DFT results

r2SCAN+rVV10 predicts that TmS2 (space group P4/nmm) has a volume per atom of 18.7 A^3/atom.

GGA-PBEsol gives OsSb3 (space group No. 204) a volume per atom of 25.2 A^3/atom.

HSE06 hybrid DFT predicts that ordered Sn0.5Ge0.5Se (space group No. 160) has a volume per atom of 25.6 A^3/atom.

r2SCAN meta-GGA gives SrLa3Te4 (space group No. 221) a volume per atom of 34.8 A^3/atom.

r2SCANh gives Na3Li2Cu3Ti4O12 (space group No. 12) a volume per atom of 10.7 A^3/atom.

r2SCAN meta-GGA gives ordered BeSe0.2S0.8 (space group No. 119) a volume per atom of 15.0 A^3/atom.

HSE06 hybrid DFT predicts that Sr2TiTa2WO12 (space group P3) has a volume per atom of 14.1 A^3/atom.

r2SCAN+U predicts that Mg20CoO21 (space group P-3m1) has a volume per atom of 9.3 A^3/atom.

r2SCAN meta-GGA predicts that Hf2Rh3IrZn2 (space group Pn-3m) has a volume per atom of 15.1 A^3/atom.

r2SCAN meta-GGA gives Al2S3 (space group No. 9) a volume per atom of 21.8 A^3/atom.

r2SCAN+rVV10 gives Sr2PaP3 (space group No. 12) a volume per atom of 26.6 A^3/atom.

HSE06 hybrid DFT gives Li2Ti4O9 (space group No. 165) a volume per atom of 10.0 A^3/atom.

r2SCAN meta-GGA predicts that RbSc2F7 (space group No. 65) has a volume per atom of 14.3 A^3/atom.

HSE06 hybrid DFT gives TlCu2SbS4 (space group P3121) a volume per atom of 23.2 A^3/atom.

r2SCAN meta-GGA gives KCdP3 (space group P212121) a volume per atom of 24.0 A^3/atom.

r2SCAN meta-GGA gives Ca16Si14BAsN32 (space group No. 3) a volume per atom of 11.9 A^3/atom.